NiCo<sub>2</sub>Fe [I-4m2, No. 119]
functional: r²SCAN
second-order elastic constant C<sub>12</sub>: 169.2 GPa
second-order elastic constant C<sub>13</sub>: 191.8 GPa
second-order elastic constant C<sub>33</sub>: 255.8 GPa
second-order elastic constant C<sub>44</sub>: 142.3 GPa
maximum local spin moment: 2.949 Bohr magnetons
orbital magnetic moment μ<sub>L</sub> of the most magnetic species: 0.053 Bohr magnetons